{"formula": "Mn2AsTe", "sg": "I-42d", "xc": "r²SCAN", "volume per atom [Å^3/atom]": 27.4}
{"formula": "Ba2CaZrH2O4", "sg": "P4/mbm", "xc": "HSEsol", "volume per atom [Å^3/atom]": 15.1}
{"formula": "NdMgGa2", "sg": "I41/amd", "xc": "r²SCAN", "volume per atom [Å^3/atom]": 22.3}
{"formula": "OsSi22O44(PO4)", "sg": "C2", "xc": "r²SCAN", "volume per atom [Å^3/atom]": 13.2}
{"formula": "MnFeNiSi", "sg": "F-43m", "xc": "r²SCAN", "volume per atom [Å^3/atom]": 11.2}
{"formula": "NaScTe", "sg": "I4/mmm", "xc": "PBEsol", "volume per atom [Å^3/atom]": 26.3}
{"formula": "RbSc13Ti6S32", "sg": "P2/m", "xc": "r2SCAN+rVV10", "volume per atom [Å^3/atom]": 23.8}
{"formula": "Rb2LiSbCl6", "sg": "Fm-3m", "xc": "r2SCAN+rVV10", "volume per atom [Å^3/atom]": 27.2}
{"formula": "Ba2AgO3", "sg": "Cmcm", "xc": "r²SCAN", "volume per atom [Å^3/atom]": 18.2}
{"formula": "zinc tin phosphide", "sg": "R-3m", "xc": "r2SCAN+rVV10", "volume per atom [Å^3/atom]": 22.3}
{"formula": "ErRh3Ge2", "sg": "Imma", "xc": "r²SCAN", "volume per atom [Å^3/atom]": 16.5}
{"formula": "Hf4OsIrPd2Sn2AsTe", "sg": "R3m", "xc": "r²SCAN", "volume per atom [Å^3/atom]": 20.5}